Calculated properties

1. (101) surface of α-cristobalite SiO2 with a single-silanol density of 4.9 nm⁻², V atom (in Cl2HOV; bonded to O and 2 Cl, and to 2 O of the surface) of the adsorbed product of the step O-VCl3* + H2O + H2O → O-VCl2(OH)* + HCl + H2O (earlier: VCl4 binds at O-H and loses Cl as HCl), adsorbed at an areal density of 0.61/nm²: HSE06 ΔSCF on r2SCAN+rVV10 geometries (remark: not checked against measurements; the product may have lower forms; less sure, as electrons probably drifted into a level that the hole pulls down; about the mean of a spin-split line; less sure for a transition metal in a compound) core-level V 2p3/2 binding-energy shift (relative to V bonded to O and 3 Cl in gaseous VOCl3) -1.69 eV